First-principles data

Calculations on a C atom (bonded to 3 H and C; C-C 1.47 Å) of intact adsorbed acetone on dehydrated a-SiO2 (strained, exposed Si sites, 1.4 free OH nm⁻²) (coverage = 0.69/nm2) with HSE06 ΔSCF on r2SCAN+rVV10 geometries (remark: not checked against measurements; one small patch, and a learned potential made the glass; the surface is metastable, as it has a lower form; at best metastable, as a reacted form is lower) yield a core-level C 1s binding-energy shift (relative to C bonded to 3 H and C in gaseous acetone) of 0.71 eV.

Calculations on a C atom (in C2H5O; bonded to 3 H and C) of reacted MeCHO (turned into C2H5O (with H from the slab, on Si)) on H-terminated Si(100)-(2×1) (one H per dimer atom) (coverage = 0.85/nm2) with HSE06 ΔSCF on r2SCAN+rVV10 geometries (remark: other products may be lower) yield an E_B(C 1s) (adsorbate-free surface E_vac = 0, calibrated to one experimental line) of 289.65 eV.

Calculations on ZrO2:Sc (Pca2₁, 6.25% cation-site substitution, 1.56% of O sites vacant for charge balance) (ε_xx = ε_yy = +2% referred to the polar phase's (111) plane, this phase's own lowest-energy orientation, one SQS realization, Zr30Sc2O63) with DFT-PBEsol (remark: not checked against measurements) yield a shortest pseudocubic lattice parameter of 5.085 Å, an intermediate pseudocubic lattice constant of 5.117 Å and a longest pseudocubic lattice constant of 5.288 Å.

With DFT (r2SCAN), we obtain for an O atom (bonded to 2 In and 1 Zn; to 2 In and 2 Zn without the defect; 3.19 Å from the defect) at interstitial H (charge -1; as H on metal; nearest metals Zn at 1.6 Å, In at 1.8 Å, Zn at 3.0 Å, Ga at 3.2 Å and In at 3.3 Å) in InGaZnO4 quenched into the amorphous state at 270 K ps⁻¹ (remark: not checked against measurements; a learned potential made the glass; usually not the lowest form at this charge; includes a lasting rearrangement of the glass; without the cell's charged background, about 0.2 eV higher per unit of positive charge; with the core hole its sign may differ) a ΔE_B(O 1s, initial state) with respect to the pristine-film O average of -0.52 eV and an O 1s binding energy shift in the initial-state approximation, relative to the same atom without the defect of -0.03 eV.

With RPBE on r2SCAN geometries, we obtain for the I2 stacking fault on (0001) in Ru (P63/mmc) (under 2% tensile biaxial strain in the plane) (remark: not checked against measurements) a planar fault energy of 642 mJ/m².

Calculations on the dissociation step *Mo(PF2)(PF3)2 → *Mo(PF3)2 + *PF2 on the (110) facet of Mo with harmonic transition-state theory on RPBE//rev-vdW-DF2 yield a log10(k_1/s⁻¹), forward step, T = 200 °C of 8.1, a log10(k_1/s⁻¹), forward step, T = 300 °C of 8.9, a log10(k_1/s⁻¹), forward step, T = 400 °C of 9.5 and a log₁₀(k_−1/s⁻¹), reverse step, per site with θ = 1 for each reacting adsorbate, T = 300 °C of -0.6.

With ωB97X-D3(BJ), we obtain for gaseous BCl3(OH2) (name: aquatrichloroboron) a max. bond angle Cl-B-O of 104 deg.

With r2SCAN on r2SCAN+rVV10 geometries, we obtain for a surface Al atom (bonded to 6 Ni and 4 Al, and to F of the adsorbate; 0.1 Å above the adsorbate-free surface's top heavy atom; one of 2 alike) beside reacted XeF2 (split into Xe (with no bond to the surface) and 2 × F (on Al)) on clean (110)-oriented NiAl surface (coverage = 1.08/nm2) (remark: other products may be lower) a ground-state partial charge on Al from Bader analysis of 1.72 e and a QTAIM charge of Al in the presence of the core hole, including the hole's charge of 0.39 e.

Calculations on cobalt at an interstitial site in monoclinic hafnium oxide (M_tot = 1 μ_B at q = 0, M_tot = 0 μ_B at q = -1) with DFT (r2SCAN) (remark: such energies were too low in their lab check) yield a Franck-Condon photoionization energy for electron release from charge -1 of 1.52 eV.